Compound; Symmetry; System; Functional; Remark; Axial ⁹¹Zr hyperfine coupling b (A∥ = a + 2b) [MHz]
monoclinic ZrO2; P21/c; Se on O's site, charge +1, spin 1/2, on the O site with 3 Zr at a mean 2.09 Å, about C1 symmetry, nucleus: Zr with 6 O at 2.03 to 2.25 Å and 1 Se at 2.95 Å, 2.95 Å from the atom with the most spin; PBEsol on HSE06 geometries; "this charge is never the stable one; the isotropic part lacks core polarization"; -2.79
hexagonal La2O3; P-3m1; Zr on La's site next to a vacancy of O, charge 0, spin 1/2, on the O site with 4 La at a mean 2.39 Å, about Cs symmetry, nucleus: Zr with 4 O at 2.06 to 2.24 Å, part of the defect and with the most spin; DD-PBE0 on HSE06 geometries; "hardly checked against measurements for such a metal; this charge is never the stable one; the isotropic part lacks core polarization"; -4.44
monoclinic HfO2; P21/c; La on Hf's site next to Zr on Hf's site, charge +1, spin 1, about C1 symmetry, nucleus: Zr with 7 O at 2.05 to 2.20 Å, part of the defect, 2.05 Å from the atom with the most spin; DD-PBE0 on HSE06 geometries; the isotropic part lacks core polarization; -0.35
HfZrO4; Pc; substitutional carbon on the oxygen site adjacent to substitutional lanthanum on the zirconium site (C_O–La_Zr), polar orthorhombic phase, Hf and Zr in alternate (001) planes, charge 0, spin 1/2, on the O site with 1 Hf and 2 Zr at a mean 2.11 Å, about C1 symmetry, nucleus: Zr with 7 O at 2.00 to 2.45 Å and 1 C at 2.18 Å, 2.18 Å from the atom with the most spin; r2SCAN on HSE06 geometries; "the isotropic part lacks core polarization; in a test radical the isotropic part was over 25% off the all-electron value"; -4.44
ZrSiO4; I41/amd; F on O's site next to La on Zr's site, charge -1, spin 1/2, about Cs symmetry, nucleus: Zr with 7 O at 2.14 to 2.35 Å and 1 F at 2.38 Å, with the most spin; hybrid DFT (HSE06); "hardly checked against measurements for such a metal; this charge is never the stable one; the orbital term is left out, and may be large; the isotropic part lacks core polarization"; 27.4
wurtzite AlN; P63mc; S on N's site next to Zr on Al's site, charge 0, spin 1, about C3v symmetry, nucleus: Zr with 4 N at 2.12 to 2.46 Å and 1 S at 2.43 Å, part of the defect and with the most spin; hybrid DFT (HSE06); "hardly checked against measurements for such a metal; the orbital term is left out, and may be large; the isotropic part lacks core polarization"; -7.58